## Hf₂O₆SnSr (P4/mmm)
MACE-MPA-0 (machine-learned potential) results
formation enthalpy: -3.05 eV/atom

## Pb₆Se₇Sn (I4/mmm)
DFT-PBE results
formation enthalpy: -0.55 eV/atom

## MoN₂W (Pmm2)
DFT-PBE results
formation enthalpy: -0.22 eV/atom

## WN (P63mc)
SevenNet-l3i5 (machine-learned potential) results
formation enthalpy: -0.26 eV/atom
expt.: WN (phase not stated): formation enthalpy -24 kJ/mol

## Al₄As₄In₃P₃ (R3m)
DFT-PBE results
remark: doubtful: it includes the strain energy of another functional's geometry
formation enthalpy: -0.38 eV/atom

## HgZnS2 (P3m1)
optB88-vdW results
remark: doubtful: it includes the strain energy of another functional's geometry
formation enthalpy: -0.53 eV/atom

## Co₃Fe (P6̄m2)
DFT-PBE results
formation enthalpy: 0.04 eV/atom

## C₄GeSi₃ (Cm)
PET-OMAD-S (machine-learned potential) results
formation enthalpy: 0.59 eV/atom

## 4H-CSi (P6₃mc)
PET-MAD-S 1.6 (machine-learned potential) results
formation enthalpy: -0.34 eV/atom
expt.: formation enthalpy -66.6 kJ/mol (4H)

## GeO₈SiZr₂ (C2)
MACE-MPA-0 (machine-learned potential) results
formation enthalpy: -2.79 eV/atom

## AgBi₂SbSn₂ (P6̄m2)
SCAN results
remark: doubtful: it includes the strain energy of another functional's geometry
formation enthalpy: 0.24 eV/atom

## In2GaAlP4 (P-42m)
DFT-PBE results
formation enthalpy: -0.36 eV/atom